According to PBEsol, a (110)-oriented film of disilicon dinitride oxide (about 9 Å thick, with As for the outermost N) has a VBM depth below vacuum of 5.51 eV.
At the HSE06@PBE level, a neutral N interstitial in AlN (F-43m) (54-atom cell) (remark: doubtful) shows a computed widest DOS gap near the Fermi level E_F of 2.405 eV and a total spin magnetic moment of the cell of 1 μ_B. Experiment gives undoped AlN (zincblende, F-43m) a band gap of 5.34 eV.
According to PBEsol, the (11-20) surface plane of InGa2ScN4 (P3m1) (6.7 Å film) has a γ_surf of 1.41 J/m2.
According to AM05, Zr4CN3 (P2/m) has a density of states within about 0.4 eV of the Fermi energy of 0.277 states/eV per atom.
According to PET-MAD-S 1.6 (machine-learned potential), the (001) surface plane of ZrTi2N3 (Immm) (18.6 Å film) has a γ_surf of 3.13 J/m2.
At the SCAN level, the neutral point defect Vac(Ta) in TiTaAl4 (Amm2) (36-atom cell) shows a density of states within about 0.4 eV of the Fermi energy of 0.400 states/eV per atom.
According to SevenNet-l3i5 (machine-learned potential), the (010) surface plane of SnSiO4 (Cmmm) (13.0 Å film) has a γ_surf of 1.13 J/m2.
At the SevenNet-l3i5 (machine-learned potential) level, Mg4Zn2CdO7 (C2/m) shows a formation enthalpy of -2.02 eV/atom.
At the PW91 level, the (100) surface plane of PbSi2C3 (Imm2) (4.9 Å film) (remark: doubtful: it includes the strain energy of another functional's geometry) shows a γ_surf of 1.93 J/m2.
According to PBE, scandium chromite (R3c) has a computed widest DOS gap near the Fermi level E_F of 1.458 eV and a computed energy gap between occupied and unoccupied states of 1.458 eV.
At the r²SCAN level, InGaSb2 (Cm) (remark: doubtful: it includes the strain energy of another functional's geometry) shows a formation enthalpy of 0.03 eV/atom.
According to PBE, the (100) surface plane of GaAl2As3 (Imm2) (4.0 Å film) has a VBM depth below vacuum of 5.47 eV.